InGaZnO4 (space group P2/m), In on Ga's site, with its cations ordered, in its lowest form at each charge | HSE06 (remark: not checked against measurements) | change in defect formation energy at -1.5% volumetric strain under hydrostatic deformation, charge state 0 146 meV | change in defect formation energy at +1.5% volumetric strain under hydrostatic deformation, charge state 0 -141 meV | formation enthalpy change of the defect in charge state 0 with -2% equibiaxial strain in the (001) plane 146 meV | formation enthalpy change of the defect in charge state 0 with +2% equibiaxial strain in the (001) plane -94 meV | formation energy change ΔE_form of the defect in charge state 0 (uniaxial stress ∥ [100], -1% strain) 11 meV | formation energy change ΔE_form of the defect in charge state 0 (uniaxial stress ∥ [100], +1% strain) -10 meV
amorphous indium gallium zinc oxide with an atomic ratio of In:Ga:Zn = 4:1:1, In atom (neighbours O at 2.16, 2.20, 2.20, 2.31 and 2.44 Å; H at 1.86 Å; nearest metal In at 3.09 Å; 1.86 Å from the defect) at interstitial H (charge -1; as H on metal; nearest metals In at 1.9 Å, In at 2.2 Å, In at 2.5 Å, In at 2.6 Å and Zn at 3.2 Å) | r2SCAN (remark: such values missed their lab check, which had only other elements; a learned potential made the glass; usually not the lowest form at this charge; includes a lasting rearrangement of the glass) | ¹¹⁵In quadrupolar coupling constant C_Q 261 MHz | EFG tensor asymmetry 0.70
Ru(0001) (clean surface), reaction thiophene → C4H4S* (with its ring open), in-plane cell area 1.01 nm², pressure of the gas 10 Pa | transition-state theory on rev-vdW-DF2//r²SCAN+rVV10 (remark: this method missed its lab check on sticking probabilities) | Arrhenius activation energy of the reaction from the adsorbed state at 250 °C 0.18 eV | log10[k(250 °C)/s⁻¹] for the adsorbed precursor state reacting 11.8 | log10 of the reverse rate constant in s⁻¹ at 250 °C 1.9 | log10 γ (γ = reaction probability per collision) at 250 °C 0.0
polar o-phase of HfO2 (Pca2₁), (011) film, εxx = εyy = +1% | PBEsol (remark: not checked against measurements) | mean static relative permittivity at constant strain 23.2 | static dielectric constant normal to the film at fixed strain 24.0 | average ion-clamped dielectric constant ε∞ 5.13 | static dielectric tensor component ε11 at fixed strain, with 1 along the long axis a 20.7 | static dielectric constant along b at fixed strain 25.6 | clamped static relative permittivity along the polar axis c 23.4
W (space group Im-3m), F trapped at a vacancy, F next to 5 W | r2SCAN (remark: rough, from a coarse k-mesh) | defect relaxation volume -2.3 Å3
ZB GaAs, C replacing As paired with an interstitial H atom (C_{As}–H_{i}), charge 0, C3v symmetry, local vibrational mode: the 3rd highest of 4, 2-fold degenerate | HSE06 at r²SCAN's lattice | harmonic wavenumber for a supercell of 64 lattice sites with single-k-point sampling 569 cm^-1
C54 TiSi2(001) with one surface Si vacancy per cell, 157 Å² surface cell, with a the shortest axis and c the longest | r²SCAN + Boltzmann transport (remark: this method missed its lab check on pure metals; the bare face reconstructs in this cell; includes a change of the whole surface's reconstruction) | surface diffuseness 1 − p (0 = fully specular) 0.466 | one surface's contribution to (ρ − ρ0)d in a thick film, averaged over all current directions 7.66 μΩ cm nm | resistivity size-effect coefficient per surface, Δρ × t, thick-film limit, transport along [100] 8.04 μΩ cm nm | resistivity size-effect coefficient per surface, Δρ × t, thick-film limit, transport along [010] 7.27 μΩ cm nm | σ_diff per defect 32.0 Å² | Δ(ρt) relative to the clean surface, per defect per nm² 5.25 μΩ cm nm
the reaction AlH(CH3)2Cl* → AlH(CH3)Cl* + CH3* on Al/Sc-terminated Al3Sc(111) | rev-vdW-DF2 (remark: this method puts whole depositions too far uphill) | ΔE of reaction with adsorbates at infinite separation 0.04 eV